Computed values

At the DFT-PBE level, EuIr2BeSi [I4mm] shows a density of 11.42 g/cm³, an energy above competing phases of -18 meV/atom, a cohesive energy of 5.74 eV/atom and a states at Fermi level of 0.62 per eV per atom.
According to DFT (r2SCAN), Fe4Co4Rh [P4/mbm] has a volume of 11.8 Å³ per atom.